Simulation summary

compound & space group & case & functional & remark & magnetic moment per atom [Bohr magnetons per atom] \\
\hline
MnFe₂Co intermetallic & Pmmm & -2.25% strain along the [100] axis, no transverse cell relaxation & WC & - & 1.99 \\
Mn6PbGe & P4/mmm & - & MS2 & not the ground state & 1.75 \\